Calculated properties

Q: What does SevenNet-0 (machine-learned potential) give for Li2AgF6 [P-421m]?
A: The formation energy from the elements is -1.66 eV/atom.

Q: What does PBEsol give for BeHgZn2Te4 [C2] (+0.8% biaxial strain in the (001) plane)?
A: The a is 8.617 Å, the lattice constant b is 24.63 Å, the lattice parameter c is 6.049 Å, the crystallographic density D_x is 6.265 g/cm3, the avg. NN distance r_NN is 2.599 Å and the d_min(Hg–first shell) is 2.782 Å.

Q: What does PBE give for Sr2RuNbO6 [P4/mmm]?
A: The magnetization M is 0.11 μB/atom.

Q: What does LDA give for κ-Co3AlC [Pm-3m] (remark: doubtful: the average over energy may be far from the value at the Fermi level itself, and can even change the other way)?
A: The electronic DOS in a window of about ±0.2 eV centered on the Fermi energy is 0.525 states/eV per atom.

Q: What does LDA give for Zn2NCl [P3m1] (+2% biaxial strain in the (0001) plane)?
A: The average volume per atom is 16.1 A^3/atom.

Task: estimate the PBE result for CuGaSi [P4/nmm] (-4.5% biaxial strain in the (001) plane).
Answer: electronic DOS in a window of about ±0.2 eV centered on the Fermi energy 0.290 states/eV per atom and average in-plane stress (tensile positive) -3.391 GPa

Q: What does r2SCAN give for AlTaCo6 [P4/mmm]?
A: The electronic DOS in a window of about ±0.2 eV centered on the Fermi energy is 0.806 states/eV per atom, the spin polarization P close to the Fermi level is -83.25 % and the largest atomic spin magnetic moment is 1.549 μB.

Task: estimate the PET-MAD-S 1.6 (machine-learned potential) result for Al2AsN [P4/mmm] (-1.5% uniaxial strain along [100]).
Answer: lowest ω_opt(Γ) (< 0 if imaginary) -349.6 cm-1